compound & case & theory & remark & ⁷¹Ga QCC (C_Q) [MHz] \\
\hline
Ga-Zn-O in the amorphous phase (Ga:Zn at. ratio 5:1) & Ga atom (bonded to 4 O; 2.70 Å from the defect) at an O vacancy holding one H (charge -1; as H on metal; the missing O was bonded to 3 Ga; nearest metals Ga at 1.8 Å, Ga at 1.8 Å, Ga at 1.9 Å, Zn at 3.6 Å and Ga at 3.6 Å) & LAK on r²SCAN geometries & such values missed their lab check; a learned potential made the glass; metals trap two of the electrons & 19.5 \\